DFT results

CuAu-ordered CuInS2 [P-4m2] by LAK (remark: doubtful: it includes the strain energy of another functional's geometry) -> energy per atom referenced to the I-42d structure -0.1 meV/atom
trigonal AgAlSe2 [P3m1] by PBEsol -> energy per atom referenced to the I-42d structure 46.02 meV/atom
tetragonal SiSe2 [I4/mcm] by r²SCAN+D3(BJ) -> energy per atom referenced to the I-42d structure 26.27 meV/atom
BeZnS2 [P-4m2] by LDA (remark: doubtful: it includes the strain energy of another functional's geometry) -> energy per atom referenced to the I-42d structure 18.98 meV/atom
AgAlS2 [R3m] by WC -> energy per atom referenced to the I-42d structure 45.95 meV/atom
tetragonal ZnGeAs2 [P-4m2] by rev-vdW-DF2 (remark: doubtful: it includes the strain energy of another functional's geometry) -> energy per atom referenced to the I-42d structure 21.86 meV/atom
tetragonal AgGaSe2 [P-4m2] by MACE-MPA-0 (machine-learned potential) -> energy per atom referenced to the I-42d structure 31.68 meV/atom
AgInTe2 [P-4m2] by LDA -> energy per atom referenced to the I-42d structure 9.74 meV/atom
CdI2-type SiS2 by RPA@r²SCAN -> energy per atom referenced to the I-42d structure 78.60 meV/atom
orthorhombic CuInTe2 [Pmn21] by MS-B86bl (remark: doubtful: it includes the strain energy of another functional's geometry) -> energy per atom referenced to the I-42d structure 46.55 meV/atom
CuAlSe2 [P42/m] by HSE06+D3(BJ) (remark: doubtful: it includes the strain energy of another functional's geometry) -> energy per atom referenced to the I-42d structure 166.8 meV/atom
rhombohedral ZnSnAs2 [R3m] by r²SCAN+D3(BJ) (remark: doubtful: it includes the strain energy of another functional's geometry) -> energy per atom referenced to the I-42d structure 42.06 meV/atom